First-principles data

We ran DFT-HSE06 on tetragonal Ti₄Hf₃C₃N₄ [I4mm] and found that its average DOS within approximately ±0.4 eV of the Fermi level is 0.245 states/eV per atom. We ran DFT-r2SCAN on the hexagonal CoPt₂ (101̄0) surface [P6̄2m] (18.9-Å-thick slab) and found that its work function φ is 5.2 eV. When CaIrO4 [C2/c] is calculated with DFT-HSE06, the largest atomic spin magnetic moment is 0.448 Bohr magnetons. We ran DFT-r2SCAN on a neutral Hf self-interstitial in hexagonal Hf₄AlC₃ [P6₃/mmc] (48-atom supercell) and found that its average DOS within approximately ±0.4 eV of the Fermi level is 0.215 states/eV per atom. We ran DFT-HSE06 on the monoclinic Pd₂Au₆Al (100) surface [C2/m] (14.1-Å-thick slab) and found that its average DOS within approximately ±0.2 eV of the Fermi level is 0.278 states/eV per atom. When a substitutional Al dopant in alpha-Co [P6₃/mmc] (1 of 36 replaced) is calculated with DFT-r2SCAN, the average DOS within approximately ±0.4 eV of the Fermi level is 0.849 states/eV per atom, the spin polarisation in the vicinity of the Fermi level is -66.20 % and the largest atomic spin magnetic moment is 1.847 Bohr magnetons. When orthorhombic InGaS₃ [Cmc2₁] is calculated with LAK, the hole conductivity effective mass (directional harmonic mean) is 0.843 m_e. We ran MS-PBEl on tetragonal CaLaRh₂ [P4/mmm] and found that its average DOS within approximately ±0.4 eV of the Fermi level is 0.437 states/eV per atom. When rhombohedral Zr₄Se₇S [R3m] is calculated with GFN1-xTB (tight binding), the bulk modulus B is 26 GPa. When the (101) surface of TiNb2 [I4/mmm] (12.4 Å film) is calculated with DFT-r2SCAN, the calculated electronic band gap is 0.0 eV. When orthorhombic CsRb₃Ge₂Cl₆Br₂ [Amm2] is calculated with DFT-PBEsol, the enthalpy of mixing ΔH_mix from the I4mm end members Cs₂GeCl₃Br and Rb₂GeCl₃Br is -0.125 meV/atom. We ran DFT-HSE06 on a Li substitutional on Ge in A15 Nb₃Ge (doped with 12.5% lithium) (remark: doubtful: the average over energy may be far from the value at the Fermi level itself, and can even change the other way) and found that its average DOS within approximately ±0.4 eV of the Fermi level is 0.829 states/eV per atom. When orthorhombic Cs₂LiSb [Cmcm] is calculated with vdW-DF-C09 (remark: doubtful), the hole conductivity effective mass (directional harmonic mean) is 1.572 m_e. When monoclinic VPdAg [C2/c] is calculated with WC, the average DOS within approximately ±0.4 eV of the Fermi level is 0.854 states/eV per atom. When Lu substituting for Sc in ScAlO3 perovskite [Pnma] (25% Lu) is calculated with DFT-r2SCAN, the calculated width of the largest electronic gap close to EF is 5.095 eV and the calculated gap between the highest occupied and lowest unoccupied levels is 5.095 eV. When a Tl substitutional on Al in tetragonal Ca₂Ni₃AlSi₄ [P4̄m2] (1 of 4 replaced) is calculated with SCAN+rVV10 (remark: doubtful: it includes the strain energy of another functional's geometry), the ΔE_sub is 1.7 eV. When trigonal Mo₂CrRuN₄ [P3̄m1] is calculated with DFT-PBEsol (remark: without LO-TO splitting), the maximum zone-center phonon frequency (no LO-TO splitting) is 612 cm-1. We ran DFT-r2SCAN on an Ir substitutional on In (6-fold site) in rhombohedral In₃Se₄ [R3̄m] (1 of 12 replaced) (remark: doubtful: it includes the strain energy of another functional's geometry) and found that its ΔE_sub is 1.3 eV. We ran DFT-HSE06 on NbW5Mo2 [C2/m] and found that its average DOS within approximately ±0.4 eV of the Fermi level is 0.350 states/eV per atom. We ran DFT-HSE06 on Mo2Mn2CrFe [C2/m] and found that its calculated electronic band gap is 0.0 eV. When the tetragonal Nb₅CrMn₄ (110) surface [P4/mmm] (8.6-Å-thick slab) is calculated with HSE12, the net spin moment is 0.7 Bohr magnetons per atom. When a Sb substitutional on Se (6-fold site) in orthorhombic BaMnZnSe₃ [Cmcm] (1 of 18 replaced) is calculated with PBEsol+DMFT (remark: not the ground state), the largest paramagnetic-state d-shell local moment at long times is 4.830 Bohr magnetons and the highest instantaneous on-site magnetic moment of the d electrons is 4.847 Bohr magnetons. We ran DFT-r2SCAN on a Fe substitutional on Cr in cubic CrRh₃ [Pm3̄m] (1 of 8 replaced) and found that its ΔE_sub is 0.3 eV. We ran DFT-PBEsol on the neutral Cr vacancy in hexagonal KCrO₂ [P6₃/mmc] (32-atom supercell) (remark: not the ground state) and found that its calculated width of the largest electronic gap close to EF is 0.244 eV and its calculated gap between the highest occupied and lowest unoccupied levels is 0.000 eV. When the neutral Sn vacancy in monoclinic SnSi₆ [C2/m] (42-atom cell, Sn-rich growth conditions) is calculated with DFT-PBEsol (remark: doubtful), the ΔEf is 2.8 eV. We ran DFT-PBEsol on hexagonal Co₄PdNi [P6̄m2] and found that its wavenumber of the lowest-lying optical phonon at the Brillouin zone centre (negative if imaginary) is 75.64 cm-1. We ran DFT-HSE06 on a Cu substitutional on Mg in trigonal CaMgS₂O₈ [P3̄m1] (1 of 6 replaced) and found that its calculated width of the largest electronic gap close to EF is 4.341 eV, its calculated gap between the highest occupied and lowest unoccupied levels is 3.371 eV, its cell spin magnetic moment is 1 Bohr magnetons and its largest atomic spin magnetic moment is 0.861 Bohr magnetons. We ran SevenNet-l3i5 (machine-learned potential) on orthorhombic Co₂HfSi₂ [Fmmm] and found that its mean atomic volume is 13 A^3/atom. When the (10-11) surface of BaCa2P2 [P-3m1] (14.5 Å film) is calculated with DFT-r2SCAN, the surface energy is 0.5 J/m^2. We ran DFT-PBEsol on the (11-20) surface of Hg2ZnSTe2 [P3m1] (6.5 Å film) and found that its E_vac − E_CBM is 4.2 eV. We ran optB88-vdW on a P substitutional on S (site 2 of 5) in triclinic Sn₃Ge₂S₅Se₅ [P1] (1 of 10 replaced) (remark: doubtful: the moment doesn't fit the electron count, so bands are partly filled on this k-mesh) and found that its calculated gap between the highest occupied and lowest unoccupied levels is 0.000 eV. When the neutral Cs vacancy (next to 7 Au) in orthorhombic Cs₄Au₃Ag [Pmm2] (32-atom supercell) is calculated with r2SCANh (remark: doubtful), the cell spin magnetic moment is 1 Bohr magnetons.